DFT results

Calculations on antimony at the iridium position (Sb_Ir) in pyrochlore iridate Y2Ir2O7 (1 in every 8 substituted) with rev-vdW-DF2 yield an electronic density of states near the Fermi level (within about 0.4 eV) of 0.376 states/eV per atom.